Simulation summary

Compound	Symmetry	System	Theory	Share of the lattice thermal conductivity that is tunnelling between modes at 300 K by the Boltzmann equation in a learned potential [%]	Share of the heat-carrying phonons' scattering that is by four-phonon collisions at 300 K by the Boltzmann equation in a learned potential [%]	Free path beyond which half of the heat is carried at 300 K by the Boltzmann equation in a learned potential [nm]	Lattice thermal conductivity along a at 300 K by the Boltzmann equation in a learned potential [W/(m K)]	Lattice thermal conductivity along b at 300 K by the Boltzmann equation in a learned potential [W/(m K)]	Lattice thermal conductivity along c at 300 K by the Boltzmann equation in a learned potential [W/(m K)]
Pb2LaAl3O8	Pn-3m	temperature: 300	Boltzmann equation in PET-MAD, on a structure that the potential relaxed and DFT didn't	36.00	6.0	10.8	2.16	2.16	2.16
sulvanite-type copper tantalum selenide	-	temperature: 300	Boltzmann equation in PET-MAD, on a structure that the potential relaxed and DFT didn't	1.61	16.9	179.3	5.77	5.77	5.77